Calculated properties

Li2MgGeO4 [Pmn21]
functional: r2SCANh
mean atomic volume: 10.6 Å^3/atom

Au3Hg7 [Im-3m]
functional: DFT (r2SCAN)
ΔEf: 0.02 eV per atom

BaH(OH) [Pnma], (111)-oriented surface
functional: DFT (r2SCAN)
surface energy γ: 0.41 J m-2

Ba2ZnIn3 [Cm]
functional: r2SCAN+rVV10
crystallographic density Dx: 6.26 g/cm^3
energy relative to competing phases: 18 meV atom⁻¹
atomisation energy per atom: 2.90 eV per atom
Fermi-level density of states: 0.44 per eV per atom